Calculated properties

When electron carriers in Ba<sub>7</sub>PdB<sub>6</sub>O<sub>18</sub> in R-3 is calculated with r2SCAN+SOC (remark: The electrons are so heavy that they may hop rather than move in bands, which the calculation assumes), the Seebeck coefficient at 600 K (doping 1e+18 per cm³) is -783 μV/K, the Seebeck coefficient at 600 K (doping 1e+19 per cm³) is -584 μV/K, the Seebeck coefficient at 600 K (doping 1e+20 per cm³) is -385 μV/K and the Seebeck coefficient at 600 K (doping 1e+21 per cm³) is -178 μV/K.
We ran r2SCAN+SOC on electrons in BaSbF5 in Pbcm and found that its Seebeck coefficient at 600 K (doping 1e+18 per cm³) is -607 μV/K, its Seebeck coefficient at 600 K (doping 1e+19 per cm³) is -411 μV/K, its Seebeck coefficient at 600 K (doping 1e+20 per cm³) is -232 μV/K and its Seebeck coefficient at 600 K (doping 1e+21 per cm³) is -86 μV/K.
When electron carriers in indium titanate (In<sub>2</sub>TiO<sub>5</sub>) in Pnma is calculated with r2SCAN+SOC, the Seebeck coefficient at 600 K (doping 1e+18 per cm³) is -438 μV/K, the Seebeck coefficient at 600 K (doping 1e+19 per cm³) is -245 μV/K and the Seebeck coefficient at 600 K (doping 1e+20 per cm³) is -90 μV/K.
When hole carriers in Ca<sub>2</sub>WO<sub>5</sub> (calcium tungsten oxide) in P2<sub>1</sub>/c is calculated with HSE06+SOC, the Seebeck coefficient at 600 K (doping 1e+18 per cm³) is 749 μV/K, the Seebeck coefficient at 600 K (doping 1e+19 per cm³) is 551 μV/K, the Seebeck coefficient at 600 K (doping 1e+20 per cm³) is 354 μV/K and the Seebeck coefficient at 600 K (doping 1e+21 per cm³) is 168 μV/K.
When electron carriers in Cs<sub>2</sub>LiYB<sub>6</sub>H<sub>24</sub> in Fm-3 is calculated with HSE06+SOC, the Seebeck coefficient at 600 K (doping 1e+18 per cm³) is -749 μV/K, the Seebeck coefficient at 600 K (doping 1e+19 per cm³) is -550 μV/K, the Seebeck coefficient at 600 K (doping 1e+20 per cm³) is -353 μV/K and the Seebeck coefficient at 600 K (doping 1e+21 per cm³) is -159 μV/K.
When hole-type charge carriers in PrRh3C in Pm-3m, cubic is calculated with HSE06 hybrid DFT, the Seebeck coefficient at 600 K (doping 1e+18 per cm³) is -8 μV/K, the Seebeck coefficient at 600 K (doping 1e+19 per cm³) is -8 μV/K, the Seebeck coefficient at 600 K (doping 1e+20 per cm³) is -8 μV/K and the Seebeck coefficient at 600 K (doping 1e+21 per cm³) is 3 μV/K.
When holes in CaTiSi2O7 in C2 is calculated with r2SCAN+SOC, the Seebeck coefficient at 600 K (doping 1e+18 per cm³) is 763 μV/K, the Seebeck coefficient at 600 K (doping 1e+19 per cm³) is 565 μV/K, the Seebeck coefficient at 600 K (doping 1e+20 per cm³) is 368 μV/K and the Seebeck coefficient at 600 K (doping 1e+21 per cm³) is 183 μV/K.
When electron carriers in Bi<sub>2</sub>PrO<sub>4</sub>Br in P4/mmm is calculated with HSE06 hybrid DFT, the Seebeck coefficient at 600 K (doping 1e+18 per cm³) is -428 μV/K, the Seebeck coefficient at 600 K (doping 1e+19 per cm³) is -236 μV/K and the Seebeck coefficient at 600 K (doping 1e+20 per cm³) is -85 μV/K.
We ran r2SCAN+SOC on holes in Ba5Ta4O15 in P-3m1 and found that its Seebeck coefficient at 600 K (doping 1e+18 per cm³) is 772 μV/K, its Seebeck coefficient at 600 K (doping 1e+19 per cm³) is 573 μV/K, its Seebeck coefficient at 600 K (doping 1e+20 per cm³) is 377 μV/K and its Seebeck coefficient at 600 K (doping 1e+21 per cm³) is 192 μV/K.
When electron carriers in sodium hexafluorophosphate (NaPF<sub>6</sub>) in Fm-3m is calculated with HSE06+SOC, the Seebeck coefficient at 600 K (doping 1e+18 per cm³) is -525 μV/K, the Seebeck coefficient at 600 K (doping 1e+19 per cm³) is -329 μV/K and the Seebeck coefficient at 600 K (doping 1e+20 per cm³) is -148 μV/K.
When holes in ZnCN2 in R-3m is calculated with r2SCAN+SOC, the Seebeck coefficient at 600 K (doping 1e+18 per cm³) is 792 μV/K, the Seebeck coefficient at 600 K (doping 1e+19 per cm³) is 593 μV/K, the Seebeck coefficient at 600 K (doping 1e+20 per cm³) is 395 μV/K and the Seebeck coefficient at 600 K (doping 1e+21 per cm³) is 197 μV/K.
When electron carriers in Hf<sub>3</sub>Ni<sub>4</sub>Sb<sub>4</sub> (hafnium nickel antimonide) in I-42m is calculated with r2SCAN+SOC (remark: The undoped crystal's own electrons and holes change the coefficient by 10 μV/K or more up to 10¹⁸ per cm³ at 600 K and up to 10¹⁹ at 900 K, and the second set's often at heavier doping and lower temperature too. Those values hang on the gap, and on giving electrons and holes the same relaxation time. HSE06 gives these bands a gap of 0.84 eV), the Seebeck coefficient at 600 K (doping 1e+18 per cm³) is -632 μV/K, the Seebeck coefficient at 600 K (doping 1e+19 per cm³) is -466 μV/K, the Seebeck coefficient at 600 K (doping 1e+20 per cm³) is -271 μV/K and the Seebeck coefficient at 600 K (doping 1e+21 per cm³) is -106 μV/K.
When electron carriers in pyrite-type silicon diphosphide is calculated with r2SCAN+SOC (remark: The undoped crystal's own electrons and holes change the coefficient by 10 μV/K or more up to 10²¹ per cm³ at 300 K, up to 10²¹ at 600 K and up to 10²¹ at 900 K, and the second set's often at heavier doping and lower temperature too. Those values, of which some even have their sign reversed, hang on the overlap, and on giving electrons and holes the same relaxation time. r2SCAN can close a real gap. HSE06 gives these bands no gap), the Seebeck coefficient at 600 K (doping 1e+18 per cm³) is 13 μV/K, the Seebeck coefficient at 600 K (doping 1e+19 per cm³) is 13 μV/K, the Seebeck coefficient at 600 K (doping 1e+20 per cm³) is 13 μV/K and the Seebeck coefficient at 600 K (doping 1e+21 per cm³) is -4 μV/K.
When hole carriers in BaMgGe (barium magnesium germanide) in P4/nmm is calculated with HSE06+SOC, the Seebeck coefficient at 600 K (doping 1e+18 per cm³) is 25 μV/K, the Seebeck coefficient at 600 K (doping 1e+19 per cm³) is 26 μV/K, the Seebeck coefficient at 600 K (doping 1e+20 per cm³) is 33 μV/K and the Seebeck coefficient at 600 K (doping 1e+21 per cm³) is 34 μV/K.
We ran r2SCAN+SOC on electrons in Mg3ZnO4 in Cm and found that its Seebeck coefficient at 600 K (doping 1e+18 per cm³) is -443 μV/K, its Seebeck coefficient at 600 K (doping 1e+19 per cm³) is -249 μV/K and its Seebeck coefficient at 600 K (doping 1e+20 per cm³) is -91 μV/K.
When electrons in SrAlSi5O2N7 in P1 is calculated with HSE06+SOC, the Seebeck coefficient at 600 K (doping 1e+18 per cm³) is -485 μV/K, the Seebeck coefficient at 600 K (doping 1e+19 per cm³) is -290 μV/K and the Seebeck coefficient at 600 K (doping 1e+20 per cm³) is -118 μV/K.
We ran r2SCAN+SOC on electron carriers in C40 chromium disilicide (remark: The undoped crystal's own electrons and holes change the coefficient by 10 μV/K or more up to 10¹⁹ per cm³ at 600 K and up to 10²⁰ at 900 K, and the second set's often at heavier doping and lower temperature too. Those values, of which some even have their sign reversed, hang on the gap, and on giving electrons and holes the same relaxation time. HSE06 gives these bands a gap of 1.37 eV) and found that its Seebeck coefficient at 600 K (doping 1e+18 per cm³) is -178 μV/K, its Seebeck coefficient at 600 K (doping 1e+19 per cm³) is -477 μV/K, its Seebeck coefficient at 600 K (doping 1e+20 per cm³) is -309 μV/K and its Seebeck coefficient at 600 K (doping 1e+21 per cm³) is -148 μV/K.
When electron carriers in Y<sub>3</sub>AlO<sub>6</sub> (yttrium aluminum oxide) in R-3 is calculated with HSE06+SOC, the Seebeck coefficient at 600 K (doping 1e+18 per cm³) is -762 μV/K, the Seebeck coefficient at 600 K (doping 1e+19 per cm³) is -564 μV/K, the Seebeck coefficient at 600 K (doping 1e+20 per cm³) is -366 μV/K and the Seebeck coefficient at 600 K (doping 1e+21 per cm³) is -171 μV/K.
When hole carriers in lanthanum metaborate (LaB<sub>3</sub>O<sub>6</sub>) in C2/c is calculated with HSE06+SOC, the Seebeck coefficient at 600 K (doping 1e+18 per cm³) is 784 μV/K, the Seebeck coefficient at 600 K (doping 1e+19 per cm³) is 586 μV/K, the Seebeck coefficient at 600 K (doping 1e+20 per cm³) is 387 μV/K and the Seebeck coefficient at 600 K (doping 1e+21 per cm³) is 188 μV/K.
We ran r2SCAN+SOC on electron carriers in SrGaAs (strontium gallium arsenide) in Pnma (remark: The undoped crystal's own electrons and holes change the coefficient by 10 μV/K or more up to 10²⁰ per cm³ at 300 K, up to 10²⁰ at 600 K and up to 10²⁰ at 900 K, and the second set's often at heavier doping and lower temperature too. Those values, of which some even have their sign reversed, hang on the overlap, and on giving electrons and holes the same relaxation time. r2SCAN can close a real gap. HSE06 gives these bands no gap) and found that its Seebeck coefficient at 600 K (doping 1e+18 per cm³) is 21 μV/K, its Seebeck coefficient at 600 K (doping 1e+19 per cm³) is 16 μV/K, its Seebeck coefficient at 600 K (doping 1e+20 per cm³) is -35 μV/K and its Seebeck coefficient at 600 K (doping 1e+21 per cm³) is -66 μV/K.
When electron carriers in layered perovskite Ti<sub>2</sub>Ca<sub>3</sub>O<sub>7</sub> is calculated with HSE06+SOC, the Seebeck coefficient at 600 K (doping 1e+18 per cm³) is -644 μV/K, the Seebeck coefficient at 600 K (doping 1e+19 per cm³) is -446 μV/K, the Seebeck coefficient at 600 K (doping 1e+20 per cm³) is -249 μV/K and the Seebeck coefficient at 600 K (doping 1e+21 per cm³) is -69 μV/K.
When holes in As2Te2S in P-1 is calculated with r2SCAN+SOC (remark: The undoped crystal's own electrons and holes change the coefficient by 10 μV/K or more up to 10¹⁹ per cm³ at 600 K and up to 10²⁰ at 900 K, and the second set's often at heavier doping and lower temperature too. Those values, of which some even have their sign reversed, hang on the gap, and on giving electrons and holes the same relaxation time. r2SCAN usually makes a gap too narrow. HSE06 gives these bands a gap of 0.74 eV), the Seebeck coefficient at 600 K (doping 1e+18 per cm³) is -72 μV/K, the Seebeck coefficient at 600 K (doping 1e+19 per cm³) is 370 μV/K, the Seebeck coefficient at 600 K (doping 1e+20 per cm³) is 222 μV/K and the Seebeck coefficient at 600 K (doping 1e+21 per cm³) is 78 μV/K.
When electron carriers in Ni<sub>2</sub>Sc<sub>2</sub>O<sub>7</sub> (nickel scandium oxide) in Fd-3m is calculated with HSE06+SOC, the Seebeck coefficient at 600 K (doping 1e+18 per cm³) is -634 μV/K, the Seebeck coefficient at 600 K (doping 1e+19 per cm³) is -436 μV/K, the Seebeck coefficient at 600 K (doping 1e+20 per cm³) is -244 μV/K and the Seebeck coefficient at 600 K (doping 1e+21 per cm³) is -89 μV/K.
We ran r2SCAN+SOC on electron carriers in InTeSe<sub>3</sub> in P2<sub>1</sub>/m (remark: The undoped crystal's own electrons and holes change the coefficient by 10 μV/K or more up to 10²⁰ per cm³ at 300 K, up to 10²⁰ at 600 K and up to 10²¹ at 900 K, and the second set's often at heavier doping and lower temperature too. Those values, of which some even have their sign reversed, hang on the overlap, and on giving electrons and holes the same relaxation time. r2SCAN can close a real gap. HSE06 gives these bands no gap) and found that its Seebeck coefficient at 600 K (doping 1e+18 per cm³) is 12 μV/K, its Seebeck coefficient at 600 K (doping 1e+19 per cm³) is 12 μV/K, its Seebeck coefficient at 600 K (doping 1e+20 per cm³) is 8 μV/K and its Seebeck coefficient at 600 K (doping 1e+21 per cm³) is -12 μV/K.
We ran r2SCAN+SOC on hole carriers in Ca<sub>3</sub>Lu<sub>4</sub>O<sub>9</sub> (calcium lutetium oxide) in R3 (remark: The holes are so heavy that they may hop rather than move in bands, which the calculation assumes) and found that its Seebeck coefficient at 600 K (doping 1e+18 per cm³) is 780 μV/K, its Seebeck coefficient at 600 K (doping 1e+19 per cm³) is 582 μV/K, its Seebeck coefficient at 600 K (doping 1e+20 per cm³) is 384 μV/K and its Seebeck coefficient at 600 K (doping 1e+21 per cm³) is 190 μV/K.
We ran HSE06+SOC on hole carriers in Ca<sub>3</sub>SeS<sub>2</sub> in P-3m1 and found that its Seebeck coefficient at 600 K (doping 1e+18 per cm³) is 573 μV/K, its Seebeck coefficient at 600 K (doping 1e+19 per cm³) is 377 μV/K, its Seebeck coefficient at 600 K (doping 1e+20 per cm³) is 200 μV/K and its Seebeck coefficient at 600 K (doping 1e+21 per cm³) is 77 μV/K.
When hole carriers in Ag<sub>6</sub>SbAsS<sub>6</sub> in R3 is calculated with r2SCAN+SOC, the Seebeck coefficient at 600 K (doping 1e+18 per cm³) is 519 μV/K, the Seebeck coefficient at 600 K (doping 1e+19 per cm³) is 323 μV/K, the Seebeck coefficient at 600 K (doping 1e+20 per cm³) is 144 μV/K and the Seebeck coefficient at 600 K (doping 1e+21 per cm³) is 36 μV/K.
We ran r2SCAN+SOC on electron carriers in vacancy-ordered double perovskite cesium hafnium iodide and found that its Seebeck coefficient at 600 K (doping 1e+18 per cm³) is -733 μV/K, its Seebeck coefficient at 600 K (doping 1e+19 per cm³) is -534 μV/K, its Seebeck coefficient at 600 K (doping 1e+20 per cm³) is -336 μV/K and its Seebeck coefficient at 600 K (doping 1e+21 per cm³) is -136 μV/K.
We ran HSE06+SOC on holes in BaSr2GaO4F in I4/mcm and found that its Seebeck coefficient at 600 K (doping 1e+18 per cm³) is 782 μV/K, its Seebeck coefficient at 600 K (doping 1e+19 per cm³) is 584 μV/K, its Seebeck coefficient at 600 K (doping 1e+20 per cm³) is 386 μV/K and its Seebeck coefficient at 600 K (doping 1e+21 per cm³) is 191 μV/K.
When hole carriers in GeNb<sub>3</sub>S<sub>6</sub> in P6<sub>3</sub>/mcm is calculated with HSE06+SOC, the Seebeck coefficient at 600 K (doping 1e+18 per cm³) is 21 μV/K, the Seebeck coefficient at 600 K (doping 1e+19 per cm³) is 21 μV/K, the Seebeck coefficient at 600 K (doping 1e+20 per cm³) is 21 μV/K and the Seebeck coefficient at 600 K (doping 1e+21 per cm³) is 17 μV/K.
We ran HSE06+SOC on electron carriers in CuLaBaTeS<sub>2</sub> in Cmcm and found that its Seebeck coefficient at 600 K (doping 1e+18 per cm³) is -539 μV/K, its Seebeck coefficient at 600 K (doping 1e+19 per cm³) is -342 μV/K, its Seebeck coefficient at 600 K (doping 1e+20 per cm³) is -158 μV/K and its Seebeck coefficient at 600 K (doping 1e+21 per cm³) is -44 μV/K.
When electron carriers in CaTe<sub>2</sub>O<sub>5</sub> in P2<sub>1</sub>/c is calculated with HSE06+SOC, the Seebeck coefficient at 600 K (doping 1e+18 per cm³) is -590 μV/K, the Seebeck coefficient at 600 K (doping 1e+19 per cm³) is -393 μV/K, the Seebeck coefficient at 600 K (doping 1e+20 per cm³) is -205 μV/K and the Seebeck coefficient at 600 K (doping 1e+21 per cm³) is -70 μV/K.